In4O12Pb3 (R3, No. 146) was studied in r2SCAN, where its modulus of rigidity (G) equals 53 GPa and its elastic modulus (E) equals 142 GPa.

IrLiNdO6Pb (P21, No. 4) was studied in r2SCAN, where its modulus of rigidity (G) equals 26 GPa and its elastic modulus (E) equals 66 GPa.

L21 Fe2HfSi was studied in r2SCAN, where its modulus of rigidity (G) equals 137 GPa and its elastic modulus (E) equals 343 GPa.

Within r2SCAN+rVV10, HgMn3Te4 (P-4m2) is found to have a modulus of rigidity (G) of 12 GPa and an elastic modulus (E) of 33 GPa.

Within r2SCAN, NiPd6Se4 (P21, No. 4) is found to have a modulus of rigidity (G) of 31 GPa and an elastic modulus (E) of 84 GPa.

CuF8Ni (C2/m, No. 12) was studied in r2SCAN, where its modulus of rigidity (G) equals 13 GPa and its elastic modulus (E) equals 34 GPa.

Within r2SCAN, H30Li6Mn5Ta4 (I-4, No. 82) is found to have a modulus of rigidity (G) of 71 GPa and an elastic modulus (E) of 172 GPa.

Hg3Pt (P4/nmm, No. 129) was studied in r2SCAN, where its modulus of rigidity (G) equals 19 GPa and its elastic modulus (E) equals 52 GPa.

O6Rh2V (P42/mnm, No. 136) was studied in r2SCAN, where its modulus of rigidity (G) equals 97 GPa and its elastic modulus (E) equals 259 GPa.

Co8Cu2In5Ti5 (I4/m, No. 87) was studied in r2SCAN, where its modulus of rigidity (G) equals 78 GPa and its elastic modulus (E) equals 198 GPa.

Within r2SCAN, Fe3Li2N3 (Cm, No. 8) is found to have a modulus of rigidity (G) of 56 GPa and an elastic modulus (E) of 147 GPa.

Within r2SCAN, NiPd5 (C2/m, No. 12) is found to have a modulus of rigidity (G) of 60 GPa and an elastic modulus (E) of 162 GPa.